one Cl-for-Si substitution 3.1 Å deep in PtSi(011) with Si termination, lattice constants ordered b < a < c by rev-vdW-DF2 (remark: this method missed its lab check on pure metals) -> ΔE for host + HCl(g) → host with Cl replacing one Si + ½ H2(g) + Si(s) 3.14 eV, energy of segregation from the corresponding site 5.1 Å deep to this site (negative if favorable) 0.13 eV
reaction 3 RhF6(g) + 17/4 Si2H6(g) → Rh3Si4(s) + 9/2 SiF4(g) + 51/4 H2(g) by ωB97M(2) with measured sublimation enthalpies and rev-vdW-DF2's formation energy of the solid (remark: the same calculation in ωB97M-V missed its lab check) -> ΔH_rxn(298 K) -59.70 eV